Calculated properties

interstitial O near the interface of Si2N2O on Si(001), 8.2 Å into the Si from interface 1, bonded to 2 Si at charge 0
functional: r2SCAN
remark: one site in one model; shallow levels aren't counted
thermodynamically stable charge state across the entire band gap of Si: 0.00 e

Si(001)/SiO2 interface, model 3, Si dangling bond (backed by three Si, a centre of the Pb family) with added CH3 near the interface, 0.9 Å deep in Si, measured from interface 1
functional: r2SCAN
remark: one site in one model; shallow levels aren't counted; a lower structure may be missing; its depth differs with its charge
thermodynamically stable charge state across the entire band gap of Si: 0.00 e

As_Si at a Si dangling-bond site backed by three Si atoms near the Si(001)/HfO2 interface, 0.6 Å beneath the top (001) surface of Si in contact with HfO2, interface 1
functional: HSE06
remark: one site in one model; shallow levels aren't counted
thermodynamically stable charge state across the entire band gap of Si: 0.00 e